{"formula": "NaAgLiRhH6", "sg": "F-43m", "xc": "DFT-HSE06", "remark": "doubtful: it includes the strain energy of another functional's geometry", "energy of mixing ΔE_mix (reference states: Na2LiRhH6 and Ag2LiRhH6, both in space group Fm-3m) [meV/atom]": -6.890}